First-principles data

| crystal | symmetry | case | functional | remark | result |
|---|---|---|---|---|---|
| otherwise H-covered Si(110) | - | band of the rock of AsH2 bonded to Si (mixed with the bend of SiH bonded to three Si; one mode per cell) at the reacting site after the step AsH3(g) → AsH2* + H* (at two bonded surface atoms (bare Si and bare Si)), 1.3 nm² cell | r2SCAN+rVV10 | the product may have lower forms | wave number (harmonic) 625 1/cm; harmonic wavenumber with deuterium substituted for hydrogen 469 1/cm |
| alpha-quartz SiO2 | P3221 | C on O's site next to interstitial Li, charge 0, C1 symmetry, local vibrational mode: the highest of 2 found about its light atoms, in a phonon gap | RPBE at r2SCAN's lattice | its lab check passed, but had no case like this; further local modes may be missing | wave number within the harmonic approximation 956 1/cm |